Calculated properties

Task: estimate the HSE06 with spin-orbit coupling where it matters, averaged at 300 K, over all directions result for pyrite-type platinum diphosphide (space group Pa-3, #205).
Answer: average hole effective mass (HSE06) 0.23 mₑ

Task: estimate the HSE06 with spin-orbit coupling where it matters, averaged at 300 K, over all directions result for HgZn2Te3 (space group Cc, #9).
Answer: average hole effective mass (HSE06) 0.44 mₑ

Task: estimate the HSE06 with spin-orbit coupling where it matters, averaged at 300 K, over all directions result for CdZnTe2 (space group I-42d, #122).
Answer: average hole effective mass (HSE06) 0.49 mₑ

Q: What does HSE06 with spin-orbit coupling where it matters, averaged at 300 K, over all directions give for Cu2CdSiSe2S2 (space group C2, #5)?
A: The average hole effective mass (HSE06) is 0.68 mₑ.

Task: estimate the HSE06 with spin-orbit coupling where it matters, averaged at 300 K, over all directions result for Cd2SeS (space group Pna21, #33) (carriers: holes).
Answer: average hole effective mass (HSE06) 1.02 mₑ

Task: estimate the HSE06 with spin-orbit coupling where it matters, averaged at 300 K, over all directions result for wurtz-stannite Cu2MgSiS4.
Answer: average hole effective mass (HSE06) 1.11 mₑ

Q: What does HSE06 with spin-orbit coupling where it matters, averaged at 300 K, over all directions give for CuInTeS (space group Cc, #9) (carriers: holes)?
A: The average hole effective mass (HSE06) is 0.60 mₑ.

Task: estimate the HSE06 with spin-orbit coupling where it matters, averaged at 300 K, over all directions result for AgAl3As2Te2 (space group P-4m2, #115).
Answer: average hole effective mass (HSE06) 0.65 mₑ